Computed values

crystal	space group	theory	lowest optical-branch frequency at the BZ center (negative for an imaginary mode) [cm^-1]
ZnHgSe2	Cm	PET-MAD-S 1.6 (machine-learned potential)	20.55
RbCsHCl	R3m	DFT (PBEsol)	50.35
AlPt5	P-62m	PET-OMat-S (machine-learned potential)	36.85
Hg2CdSeTe2	Imm2	Stillinger-Weber (force field)	47.30
Cu2NiRu	R3m	DFT (PBEsol)	90.87
Cd2Pb4Se5Te	P-3m1	PET-OMAD-S (machine-learned potential)	25.42
Co4Fe3	I4/mmm	EAM (force field)	126.4
TiSiC2	P3m1	DFT (PBEsol)	200.4